| Crystal | Case | Functional | Remark | Result |
|---|---|---|---|---|
| gas-phase reaction GeCl3(NEtMe) → GeHCl3 + MeN=CHMe | - | ωB97M-V//PBE0-D3(BJ) | not checked against measurements | activation enthalpy at 298 K (one step) 274.2 kJ/mol; Gibbs energy of activation at 298 K and 1 bar (one step) 275 kJ/mol; Gibbs energy of activation at 500 K and 1 bar (one step) 276 kJ/mol; Gibbs energy of activation at 700 K and 1 bar (one step) 276 kJ/mol |
| gas-phase reaction TaBr5 + NH3 → TaBr4(NH2) + HBr | - | r2SCAN-D4//PBE0-D3(BJ) | not checked against measurements; the barrier from the reactants' complex may be much higher | activation enthalpy at 298 K (one step, from separated reactants) 21.5 kJ/mol |
| gas-phase reaction Hf(CH3)2Cp2 + B(OH)(OSiH3)2 → Hf(OB(OSiH3)2)(CH3)2Cp + CpH | second reactant: a molecular model of boron's hydroxyl; surface modeled: silica | ωB97M-V//ωB97X-D3(BJ) | not checked against measurements; part of the path wasn't followed, so the barrier may be higher | activation enthalpy at 298 K (from separated reactants, singlet path) 80.4 kJ/mol |
| gas-phase reaction Ru(tmm)(CO)2 + HOSiH2OSiH2OH → RuH(OSiH2OSiH2OH)(tmm)(CO)2 | second reactant: a molecular model of a pair of neighbouring silanols; surface modeled: silica; tmm: trimethylenemethane | ωB97M-V//ωB97X-D3(BJ) | not checked against measurements; the saddle lies below the product; a proton relay through the neighboring OH wasn't searched, and can be far lower | activation enthalpy at 298 K (from separated reactants, singlet path) 68.7 kJ/mol |
| the gas-phase protolysis Rh(C2H4)2Cp + HCl → Rh(C2H4)2Cl + CpH | - | r2SCAN-D4//ωB97X-D3(BJ) | the same calculation in ωB97M-V missed its lab check on activation energies; the saddle lies below the separated products; a lower saddle may exist | activation enthalpy at 298 K (from separated reactants, singlet path) 78.4 kJ/mol |
| gas-phase reaction Ti(NMe2)4 + HF → TiF(NMe2)3 + HNMe2 | - | CCSD(T)//PBE0-D3(BJ) | not checked against measurements; the reactants first form a complex; the barrier from the reactants' complex may be much higher | activation enthalpy at 298 K (one step, from separated reactants) -36.3 kJ/mol |
| gas-phase reaction HfCl4 + cyclo[OSiH2OSiH2] → Hf(OSiH2OSiH2Cl)Cl3 | second reactant: a molecular model of a siloxane ring of two Si; surface modeled: silica | PBE0-D3(BJ)//ωB97X-D3(BJ) | not checked against measurements | activation enthalpy at 298 K (from separated reactants, singlet path) -48.8 kJ/mol |
| gas-phase reaction AlH2(hfac) → Al(hfac) + H2 | hfac: hexafluoroacetylacetonate | optB88-vdW//ωB97M-V | the same calculation in ωB97M-V missed its lab check on main-group barriers | activation enthalpy at 298 K (one step) 288.5 kJ/mol |
| gas-phase reaction Al(acac)I2 → Al(CH3)I2 + CH3C(O)CHCO | acac: acetylacetonate | ωB97M-V//PBE0-D3(BJ) | this method missed its lab check on main-group barriers; the saddle lies below the separated products; a bond opens before this saddle, over an unknown barrier | activation enthalpy at 298 K (one step) 284.6 kJ/mol |
| the gas-phase protolysis Ir(acac)(CO)2 + HCl → IrCl(CO)2 + Hacac | Hacac: acetylacetone (enol), acac: acetylacetonate | ωB97M-V//ωB97X-D3(BJ) | this method missed its lab check on activation energies; the saddle lies below the separated products | activation enthalpy at 298 K (from separated reactants, singlet path) 66.8 kJ/mol |
| gas-phase reaction Si(OH)(OtBu)3 → Si(OH)2(OtBu)2 + Me2C=CH2 | - | PBE0-D3(BJ) | not checked against measurements | activation enthalpy at 298 K (one step) 223.7 kJ/mol; activation entropy at 298 K and 1 bar (one step) 12 J/(mol K) |
| gas-phase abstraction Ru(C6H6)(chd) + OH → Ru(cyclo[CH2CHCHCHCHCH])(C6H6) + H2O | chd: 1,3-cyclohexadiene | PBE0-D3(BJ)//ωB97X-D3(BJ) | the same calculation in ωB97M-V missed its lab check on activation energies; part of the path wasn't followed, so the barrier may be higher | activation enthalpy at 298 K (from separated reactants, doublet path) -69.5 kJ/mol |